Simulation summary

formula & symmetry & system & theory & surface energy per unit area [J m-2] \\
\hline
V$_{4}$MoMn & P4/mmm & (111) surface & DFT (r2SCAN) & 2.7 \\
AgCuCdSiSe$_{4}$ & Pc & (110) surface & DFT (r2SCAN) & 0.2 \\
K3Ag9Sb4S12 & I-4 & (211) surface & DFT (r2SCAN) & 0.3 \\
ScCo$_{6}$Ge$_{6}$ & P6/mmm & (11$\bar{2}$0) surface & DFT (r2SCAN) & 1.6 \\
Hf3TiO8 & I-42m & (112) surface & r2SCAN+rVV10 & 1.7 \\
K$_{4}$ZnW$_{3}$O$_{12}$ & P$\bar{1}$ & ($\bar{1}$11) surface & DFT (r2SCAN) & 0.4 \\
BaRhPb & C2/m & (001) surface & r2SCAN+rVV10 & 0.6 \\
ternary skutterudite Ge$_{3}$Ir$_{2}$Se$_{3}$ & - & (31$\bar{4}$2) surface & r2SCAN+rVV10 & 1.4 \\